Computed values

## amorphous SiO2 with a monoclinic HfO2(001) overlayer, Si atom (bonded to 3 O at 1.61 to 1.67 Å and 1 Si at 2.38 Å; 1.4 Å from the defect's centre; 0.9 Å into the amorphous SiO2 from the interface) at an O vacancy (charge 0; 1.9 Å into the amorphous SiO2 from the interface) in a stack
HSE06 results
remark: one small model of the interface
ground-state IAO charge of Si: 1.32 e

## SiO2/Si3N4 interface, Si atom (bonded to 2 O at 1.62 to 1.63 Å, 1 N at 1.72 Å and 1 Si at 2.43 Å; 1.2 Å from the defect's centre; 0.2 Å into the amorphous Si3N4 from the interface) at an O vacancy (charge 0; 0.3 Å into the amorphous Si3N4 from the interface) in a stack
HSE06 results
remark: one small model of the interface
ground-state IAO charge of Si: 1.34 e